First-principles data

CCSD(T)//ωB97X-D3(BJ) predicts that the gas-phase dissociative ionization e⁻ + CuCp(PH3) → Cu(PH3)⁺ + Cp + 2 e⁻ (remark: not checked against measurements) has a thermochemical threshold energy at 0 K of 9.84 eV.